DFT (PBEsol) predicts that Li₂PdH₄ (I4/mmm) has a bulk modulus B0 of 33 GPa.
DFT (PBEsol) predicts that Ba₂Ag₂In (Immm) has a bulk modulus B0 of 37 GPa.
DFT (PBEsol) gives Mg₂AuCu (Fm-3m) a bulk modulus B0 of 86 GPa.
PET-OMat-S (machine-learned potential) gives Ba₄AgZn (P4/mmm) a bulk modulus B0 of 13 GPa.
PET-OMat-S (machine-learned potential) gives Ir₇Ga (Fm-3m) a bulk modulus B0 of 309 GPa.
DFT (PBEsol) gives CdSiF6 (Fm-3m) a bulk modulus B0 of 82 GPa.
optPBE-vdW gives TaWRu4Pt2 (I4/mmm) a bulk modulus B0 of 288 GPa.
DFT (PBEsol) predicts that Mg₂Zn₄SSe₂Te₃ (Pm) has a bulk modulus B0 of 51 GPa.
DFT (PBEsol) predicts that Ti₃GaN₂ (P6₃/mmc) has a bulk modulus B0 of 196 GPa.
DFT (PBEsol) gives AgZn4 (C2/m) a bulk modulus B0 of 95 GPa.
vdW-DF-C09 gives KLaPo₂ (P6₃/mmc) a bulk modulus B0 of 26 GPa.
DFT (PBEsol) predicts that Al₄NP₃ (Cm) has a bulk modulus B0 of 101 GPa.
DFT (r2SCAN) gives MgAu₂Al (P4/mmm) a bulk modulus B0 of 117 GPa.
r2SCAN+D3(BJ) gives TiSnSe₄ (C2/m) a bulk modulus B0 of 33 GPa.
PET-OMat-S (machine-learned potential) gives RbCuTe (P-6m2) a bulk modulus B0 of 26 GPa.
r2SCAN+rVV10 predicts that Pt2Se2ClF3 (P1) has a bulk modulus B0 of 27 GPa.
MACE-MPA-0 (machine-learned potential) gives ZnPtNi2N (P4/mmm) a bulk modulus B0 of 167 GPa.
HISS predicts that LiMgCuSn (F-43m) has a bulk modulus B0 of 61 GPa.
DFT (PBEsol) predicts that Ba₂IrH₅ (I4mm) has a bulk modulus B0 of 39 GPa.
DFT (PBEsol) gives Ac₄Se₃SCl₄ (P-43m) a bulk modulus B0 of 56 GPa.
BEEF-vdW gives PdSn₂ (Pnnm) a bulk modulus B0 of 63 GPa.
DFT (PBEsol) predicts that TiNb₂Si₂ (P4/mbm) has a bulk modulus B0 of 193 GPa.
EAM (force field) gives TiTa2Mo3 (Cmm2) a bulk modulus B0 of 200 GPa.
PET-OMAD-S (machine-learned potential) predicts that CaAg₂Ge (R-3m) has a bulk modulus B0 of 48 GPa.
DFT (PBEsol) predicts that ZnY₂ScN (P4/mmm) has a bulk modulus B0 of 95 GPa.
DFT (PBEsol) gives TiOs₂Ge (Fm-3m) a bulk modulus B0 of 278 GPa.
PET-OMat-S (machine-learned potential) gives HfZn₇ (Fm-3m) a bulk modulus B0 of 75 GPa.
PET-OMat-S (machine-learned potential) gives CrAg₅ (Cmmm) a bulk modulus B0 of 79 GPa.
hybrid DFT (HSE06) gives Ag2Ni3Zn (P4/mmm) (remark: doubtful: it relaxed to a cell whose proportions differ from the given one's by over 8%) a bulk modulus B0 of 136 GPa.
HISS predicts that BaSrCdB₂O₆ (Cm) has a bulk modulus B0 of 96 GPa.
MACE-MPA-0 (machine-learned potential) predicts that SrZnOTe (P6₃mc) has a bulk modulus B0 of 42 GPa.
PET-OMat-S (machine-learned potential) gives LuZnNO (P4/mmm) a bulk modulus B0 of 160 GPa.